DFT results

Within r2SCAN, the (001) ordered TaAlGe0.5Si0.5 surface (space group Amm2) is found to have a surface energy of 1.43 J/m². Within r2SCAN, the (010) facet of CaB2O4 (calcium metaborate) (space group P21) is found to have a surface energy of 0.94 J/m². The (001) facet of Na4Nb2S11 (sodium niobium sulfide) (space group C2) was studied in r2SCAN, where its surface energy equals 0.15 J/m². The (110) facet of K2Pb3O4 (potassium lead oxide) (space group P1) was studied in r2SCAN, where its surface energy equals 0.38 J/m². Within r2SCAN, the (103) surface of Na3Ca2SbO6 (space group Fddd) is found to have a surface energy of 0.79 J/m². The (101) surface of LaRu2ZnP (space group P4/nmm) was studied in r2SCAN, where its surface energy equals 1.59 J/m². The (20-25) surface of Cu6Ge (space group R-3m) was studied in r2SCAN, where its surface energy equals 1.49 J/m². The (21-30) surface of Zr5Si3C (space group P63/mcm) was studied in r2SCAN, where its surface energy equals 2.05 J/m².